Calculations on ordered Ba0.75Ca0.25Br2 in Pm-3m with PBE yield a directionally averaged hole effective mass (harmonic mean) of 0.934 m₀, a modulus of rigidity (Hill average) of 6.60 GPa, a modulus of elasticity (Hill average) of 18.25 GPa, an elastic modulus C11 of 49.65 GPa and an elastic modulus C12 of 14.13 GPa. Calculations on Ge3Si3N8 in P-6 (-3% biaxial strain in the (0001) plane, other dimensions held) with LAK yield a directionally averaged hole effective mass (harmonic mean) of 1.549 m₀. With PBE, we obtain for ordered In0.5Ga0.5N in Pmn21 (ε_biax = -1% in the (001) plane) a directionally averaged hole effective mass (harmonic mean) of 0.143 m₀, a strain energy Es of 2.787 meV/atom and a ⟨σ∥⟩ (tension positive) of -3.159 GPa. Calculations on HfSiO4 (hafnium orthosilicate) in P-6m2 (ε_biax = -4.5% in the (0001) plane, all other strains zero) with PBEsol yield a directionally averaged hole effective mass (harmonic mean) of 1.851 m₀, a strain energy Es of 78.62 meV/atom and a ⟨σ∥⟩ (tension positive) of -12.83 GPa. Calculations on GaAl2BN4 in Cm with PBE yield a directionally averaged hole effective mass (harmonic mean) of 0.611 m₀. With PBEsol, we obtain for GaInO3 in Cm a directionally averaged hole effective mass (harmonic mean) of 1.880 m₀. Calculations on ordered MoS1.5Se0.25Te0.25 in Pm (shear strain of +0.75% between the [010] and [001] directions) with PBE+D3(BJ) yield a directionally averaged hole effective mass (harmonic mean) of 0.889 m₀, a strain energy Es of 0.068 meV/atom and a shear stress τ of 0.160 GPa. Calculations on a 2D slab of ordered Ge0.5Sn0.5SSe (εxx = +2.4%, other strain components zero, x ∥ shortest lattice vector) with PBEsol yield a directionally averaged hole effective mass (harmonic mean) of 0.458 m₀, a strain energy Es of 4.474 meV/atom and an in-plane uniaxial stress (+ tensile, − compressive) of 1.631 N/m. With r²SCAN+D3(BJ), we obtain for ordered MoS0.5Se1.5 in P3m1 (ε_biax = +1% in the (0001) plane) a directionally averaged hole effective mass (harmonic mean) of 0.815 m₀, a strain energy Es of 2.625 meV/atom and a ⟨σ∥⟩ (tension positive) of 2.289 GPa. Calculations on Sc2AlN3 in P-3m1 (ε = +2% along [11-20], all other strain components zero) with PBEsol (remark: doubtful: the gap is so narrow that the bands may be inverted) yield a directionally averaged hole effective mass (harmonic mean) of 0.424 m₀. Calculations on LaScBi2O6 in R3 with PBE (remark: doubtful) yield a directionally averaged hole effective mass (harmonic mean) of 2.321 m₀. Calculations on Pb3Si3N8 in R3 with AM05 (remark: doubtful: the gap is so narrow that the bands may be inverted) yield a directionally averaged hole effective mass (harmonic mean) of 1.355 m₀. With PBE, we obtain for LaScO3 (lanthanum scandate) in P3m1 a directionally averaged hole effective mass (harmonic mean) of 1.924 m₀. Calculations on MgHfO3 in P4mm with LDA (remark: doubtful) yield a directionally averaged hole effective mass (harmonic mean) of 1.661 m₀. Calculations on Sc3InAl2N6 in C2 with rev-vdW-DF2 yield a directionally averaged hole effective mass (harmonic mean) of 0.527 m₀. With PBE, we obtain for SiO2 (silicon dioxide) in C2 (ε_biax = -1.5% in the (001) plane) (remark: doubtful) a directionally averaged hole effective mass (harmonic mean) of 4.707 m₀.